1. CaIn2TiO6 in Pca21: DFT (r2SCAN) net magnetization 0.00 μB/atom
2. Ti3Te2 in I4/mmm: DFT (r2SCAN) net magnetization 0.00 μB/atom
3. LiCd2AuS4 in Cmmm: hybrid DFT (HSE06) calculated min. direct gap 1.22 eV
4. NiPd2F6 in P42/mnm: r2SCAN+U max. AM spin splitting 0.22 eV, avg. altermagnetic splitting ΔE_avg 0.038 eV, E(lowest non-altermagnetic order) − E(lowest altermagnetic order) 6.6 meV per magnetic atom
5. Y3ScSi3 in P21/c: DFT (r2SCAN) ρ 4.19 g cm⁻³, energy above the convex hull of competing phases 13 meV atom⁻¹, cohesive energy (E_coh) 5.18 eV/atom, D(EF) 0.60 per eV per atom
6. HfVMnC in I4mm: DFT (r2SCAN) B0 151 GPa
7. GeBPO5 in C2/c: PET-MAD, harmonic, on a structure that the potential relaxed and DFT didn't minimum optical mode frequency at Γ from a machine-learning force field (MLFF, imaginary modes negative) 59 cm-1, highest Γ-point phonon frequency without LO-TO splitting (machine-learning potential) 1207 cm-1, lowest cell-doubling zone-boundary phonon frequency (MLIP, imaginary modes shown as negative) 33 cm-1, phonon ω_max (MLIP) 1215 cm-1
8. YCu5O4 in P2/c: DFT (r2SCAN) heat of formation -1.31 eV/atom